When the elementary step Al(CH₃)₃F(ads) + ZrF₃(ads) → Al(CH₃)₂F(ads) + Zr(CH₃)F₃(ads) on Al-terminated D0_23 ZrAl₃(110) is calculated with harmonic transition-state theory on rev-vdW-DF2 (remark: this method missed its lab check on barriers; the saddle is only one stage's, and another may be higher; DFT didn't follow the whole path), the log10 of the forward reaction rate per site in s⁻¹ at unit coverages and 200 °C is 8.9, the log10 of the forward reaction rate per site in s⁻¹ at unit coverages and 300 °C is 9.7, the log10 of the forward reaction rate per site in s⁻¹ at unit coverages and 400 °C is 10.2 and the log10 of the reverse rate constant in s⁻¹ at 300 °C, per site at unit coverages is 1.8.
We ran harmonic transition-state theory on rev-vdW-DF2 on the elementary step (CH₃)₂NNH₂* → N(CH₃)₂* + NH₂* over Ru(0001) at a PhEt precoverage of 1.3 per nm² (1.59 nm² cell, PhEt: ethylbenzene) (remark: this method missed its lab check on clean surfaces' barriers; may be too fast, as any rise to the separated fragments isn't counted) and found that its base-10 logarithm of the forward reaction rate constant in s⁻¹ at 200 °C is 10.2, its base-10 logarithm of the forward reaction rate constant in s⁻¹ at 300 °C is 10.8 and its base-10 logarithm of the forward reaction rate constant in s⁻¹ at 400 °C is 11.2.
When the reaction Rh(acac)(cod)* + O* → Rh(CH3C(O)CHC(CH2)O)(cod)* + OH* on Rh(111) precovered with 5.1 O per nm² (1.57 nm² cell, acac: acetylacetonate, cod: 1,5-cyclooctadiene) is calculated with harmonic transition-state theory on RPBE//rev-vdW-DF2 (remark: may be too fast, as any rise to the separated fragments isn't counted), the log10 of the forward reaction rate per site in s⁻¹ at unit coverages and 200 °C is 6.3, the log10 of the forward reaction rate per site in s⁻¹ at unit coverages and 300 °C is 7.4 and the log10 of the forward reaction rate per site in s⁻¹ at unit coverages and 400 °C is 8.2.
We ran harmonic transition-state theory on RPBE//rev-vdW-DF2 on the surface reaction CCCHCO_ads → CHCC_ads + CO_ads over Ir(100) and found that its base-10 logarithm of the forward reaction rate constant in s⁻¹ at 200 °C is 5.4, its base-10 logarithm of the forward reaction rate constant in s⁻¹ at 300 °C is 6.9, its base-10 logarithm of the forward reaction rate constant in s⁻¹ at 400 °C is 7.9 and its log10 of the reverse rate constant in s⁻¹ at 300 °C, per site at unit coverages is 1.7.
We ran harmonic transition-state theory on r2SCAN+rVV10//rev-vdW-DF2 on the reaction AlCl3* → AlCl2* + Cl* on Al-terminated Al3Ti(110) precovered with 15.0 F per nm² (1.4 nm² cell) (remark: the same calculation in rev-vdW-DF2 missed its lab check on clean surfaces' barriers; the surface itself rearranges; the layer rearranges into a lower form than its reference; an adsorbed state may be short-lived; the saddle has no imaginary mode on a rigid slab; counts from the reactant's rearranged layer; may include a further rebuilding of the surface; may be too fast, as any rise to the separated fragments isn't counted) and found that its base-10 logarithm of the forward reaction rate constant in s⁻¹ at 200 °C is 4.0, its base-10 logarithm of the forward reaction rate constant in s⁻¹ at 300 °C is 5.5 and its base-10 logarithm of the forward reaction rate constant in s⁻¹ at 400 °C is 6.5.
We ran harmonic transition-state theory on r2SCAN+rVV10//rev-vdW-DF2 on the reaction Al(CH3CH(CH2)CH3)3* → Al(CH3CH(CH2)CH3)2* + CH3CH(CH2)CH3* on Al-terminated RuAl(100) precovered with 1.9 (EtCp) per nm² (cell cross-section 1.61 nm^2) (remark: the same calculation in rev-vdW-DF2 missed its lab check on clean surfaces' barriers; the layer rearranges into a lower form than its reference; counts from the reactant's rearranged layer; the top may be too high, as its layer is in a higher form than the reactant's; the search may have missed a lower arrangement of the layer; may be too fast, as any rise to the separated fragments isn't counted) and found that its base-10 logarithm of the forward reaction rate constant in s⁻¹ at 200 °C is -0.6, its base-10 logarithm of the forward reaction rate constant in s⁻¹ at 300 °C is 1.4 and its base-10 logarithm of the forward reaction rate constant in s⁻¹ at 400 °C is 2.9.
When the reaction MoH2Cp2* → MoH2(cyclo[CCHCHCHCH])(Cp)* + H* on Mo(321) precovered with 10.8 NH per nm² (cell cross-section 1.67 nm^2) is calculated with harmonic transition-state theory on r2SCAN+rVV10//rev-vdW-DF2 (remark: the same calculation in rev-vdW-DF2 missed its lab check on clean surfaces' barriers; a pose with a barely broken bond is lower; an adsorbed state may be short-lived; may be too fast, as any rise to the separated fragments isn't counted), the base-10 logarithm of the forward reaction rate constant in s⁻¹ at 200 °C is 7.6, the base-10 logarithm of the forward reaction rate constant in s⁻¹ at 300 °C is 8.3 and the base-10 logarithm of the forward reaction rate constant in s⁻¹ at 400 °C is 8.8.
We ran harmonic transition-state theory on r2SCAN+rVV10//rev-vdW-DF2 on H loss from SiH₃CH₃* to give SiH₂CH₃* and H* on the Si-terminated (112) facet of tetragonal-phase MoSi₂ already carrying 12.1 O adatoms per nm² (cell cross-section 1.24 nm^2) (remark: the same calculation in rev-vdW-DF2 missed its lab check on clean surfaces' barriers; the surface itself rearranges; the layer has a lower arrangement that the search missed; may include a further rebuilding of the surface) and found that its base-10 logarithm of the forward reaction rate constant in s⁻¹ at 200 °C is -3.1, its base-10 logarithm of the forward reaction rate constant in s⁻¹ at 300 °C is -0.4, its base-10 logarithm of the forward reaction rate constant in s⁻¹ at 400 °C is 1.6 and its log10 of the reverse rate constant in s⁻¹ at 300 °C, per site at unit coverages is -1.2.
When the reaction AlH(Cp)* → Al(Cp)* + H* on Al-terminated NiAl(100) is calculated with harmonic transition-state theory on optB88-vdW//rev-vdW-DF2 (remark: the same calculation in rev-vdW-DF2 missed its lab check on barriers; an adsorbate's ring lies on the surface, and has nearly left its metal), the base-10 logarithm of the forward reaction rate constant in s⁻¹ at 200 °C is 6.9, the base-10 logarithm of the forward reaction rate constant in s⁻¹ at 300 °C is 8.0, the base-10 logarithm of the forward reaction rate constant in s⁻¹ at 400 °C is 8.9 and the log10 of the reverse rate constant in s⁻¹ at 300 °C, per site at unit coverages is 7.7.
When the reaction NH3* → NH2* + H* on Si/Ti-terminated C54-TiSi2(131) (axes a < b < c) is calculated with harmonic transition-state theory on RPBE//rev-vdW-DF2, the base-10 logarithm of the forward reaction rate constant in s⁻¹ at 200 °C is 2.3, the base-10 logarithm of the forward reaction rate constant in s⁻¹ at 300 °C is 4.1, the base-10 logarithm of the forward reaction rate constant in s⁻¹ at 400 °C is 5.3, the log10 of the reverse rate constant in s⁻¹ at 300 °C, per site at unit coverages is 7.1 and the log10 of the probability of reaction per surface impingement from the gas at 300 °C is -2.6.
When the CH₃CH₂CH₂CH₃* → CH₃CH₂CH₂CH₂* + H* step on a θ-CuAl₂(101) slab with mixed Al/Cu termination is calculated with harmonic transition-state theory on rev-vdW-DF2 (remark: this method missed its lab check on barriers), the base-10 logarithm of the forward reaction rate constant in s⁻¹ at 200 °C is -3.6, the base-10 logarithm of the forward reaction rate constant in s⁻¹ at 300 °C is -1.0, the base-10 logarithm of the forward reaction rate constant in s⁻¹ at 400 °C is 0.9, the log10 of the reverse rate constant in s⁻¹ at 300 °C, per site at unit coverages is 0.8 and the log10 of the probability of reaction per surface impingement from the gas at 300 °C is -13.5.
When the surface dissociation step CH₃CHNHCH₃* + * → CH₃CNHCH₃* + H* on Co/Si-terminated CoSi₂(110) is calculated with harmonic transition-state theory on optB88-vdW//rev-vdW-DF2 (remark: the same calculation in rev-vdW-DF2 missed its lab check on barriers), the base-10 logarithm of the forward reaction rate constant in s⁻¹ at 200 °C is 0.7, the base-10 logarithm of the forward reaction rate constant in s⁻¹ at 300 °C is 2.8, the base-10 logarithm of the forward reaction rate constant in s⁻¹ at 400 °C is 4.3 and the log10 of the reverse rate constant in s⁻¹ at 300 °C, per site at unit coverages is 7.7.
When the reaction SiCl4* → SiCl3* + Cl* on Si-terminated IrSi(011) (axes b < a < c) precovered with 2.5 CH2CHCH2 per nm² (cell cross-section 1.57 nm^2) is calculated with harmonic transition-state theory on r2SCAN+rVV10//rev-vdW-DF2 (remark: the same calculation in rev-vdW-DF2 missed its lab check on clean surfaces' barriers; the barrier may be too high, as the path starts above the reactants' lowest state; may be too fast, as any rise to the separated fragments isn't counted), the base-10 logarithm of the forward reaction rate constant in s⁻¹ at 200 °C is -4.6, the base-10 logarithm of the forward reaction rate constant in s⁻¹ at 300 °C is -1.7, the base-10 logarithm of the forward reaction rate constant in s⁻¹ at 400 °C is 0.4 and the log₁₀ of the reaction probability per gas-surface collision at 300 °C, without blocking by the layer is -14.1.
When the reaction Al(acac)I2* → Al(acac)I* + I* on Al-terminated Ni2Al3(10-11) (acac: acetylacetonate) is calculated with harmonic transition-state theory on r2SCAN+rVV10//rev-vdW-DF2 (remark: the same calculation in rev-vdW-DF2 missed its lab check on barriers; no saddle, as the path falls straight to the products), the base-10 logarithm of the forward reaction rate constant in s⁻¹ at 200 °C is 11.8, the base-10 logarithm of the forward reaction rate constant in s⁻¹ at 300 °C is 11.9, the base-10 logarithm of the forward reaction rate constant in s⁻¹ at 400 °C is 12.0, the log10 of the reverse rate constant in s⁻¹ at 300 °C, per site at unit coverages is 6.4 and the log10 of the probability of reaction per surface impingement from the gas at 300 °C is 0.0.
When the surface step NiCl₂* → NiCl* + Cl* on the Ni termination of δ-Ni₂Si(100) (cell axes b < a < c) covered beforehand with 7.6 CH₃ per nm² (cell cross-section 1.05 nm^2) is calculated with harmonic transition-state theory on RPBE//rev-vdW-DF2 (remark: the saddle has no imaginary mode on a rigid slab; the layer rearranges into a higher form than its reference, and a lower one may exist; the search may have missed a lower arrangement of the layer; the reactant is unbound in this method, so this means little), the base-10 logarithm of the forward reaction rate constant in s⁻¹ at 200 °C is 10.5, the base-10 logarithm of the forward reaction rate constant in s⁻¹ at 300 °C is 10.8 and the base-10 logarithm of the forward reaction rate constant in s⁻¹ at 400 °C is 11.1.
We ran harmonic transition-state theory on optB88-vdW//rev-vdW-DF2 on the reaction Ta((CH3)3CN)(N(CH3)2)3* → Ta(N(CH3)2)3* + (CH3)3CN* on N-terminated ε-TaN(10-11) (remark: the same calculation in rev-vdW-DF2 missed its lab check on barriers; a much lower path may exist) and found that its base-10 logarithm of the forward reaction rate constant in s⁻¹ at 200 °C is 1.1, its base-10 logarithm of the forward reaction rate constant in s⁻¹ at 300 °C is 3.1, its base-10 logarithm of the forward reaction rate constant in s⁻¹ at 400 °C is 4.6, its log10 of the reverse rate constant in s⁻¹ at 300 °C, per site at unit coverages is -11.1 and its log10 of the probability of reaction per surface impingement from the gas at 300 °C is 0.0.